DFT results

[r2SCAN on r2SCAN+rVV10 geometries] hydroxylated α-cristobalite SiO₂(101) (single silanols, 4.9 OH/nm²), surface O atom (bonded to Si, and to Mo of the adsorbate; 0.5 Å below the adsorbate-free surface's top heavy atom) beside the adsorbed product of the step O-Mo(NtBu)2(NMe2)* + NH3 → O-Mo(NtBu)2(NH2)* + HNMe2 (earlier: Mo(NtBu)2(NMe2)2 binds at O-H and loses NMe2 as HNMe2), adsorption density 0.61 nm⁻² (remark: the product may have lower forms): Bader charge of O (ground state) = -1.42 e, Bader charge of O (with the core hole, counting its charge) = -0.83 e